At the harmonic transition-state theory on optB88-vdW//rev-vdW-DF2 level, the reaction Ru(acac)3* → Ru(acac)2* + acac* on Al-terminated RuAl(100) precovered with 1.9 CH3CH(CH2)CH3 per nm² (1.61 nm² cell, acac: acetylacetonate) (remark: the same calculation in rev-vdW-DF2 missed its lab check on clean surfaces' barriers; a lower path may have been missed; any barrier to entering the layer is left out; no saddle, and the path may rise further; may be too fast, as any rise to the separated fragments isn't counted) shows a log₁₀ of the reaction probability per gas-surface collision at 300 °C, without blocking by the layer of 0.0.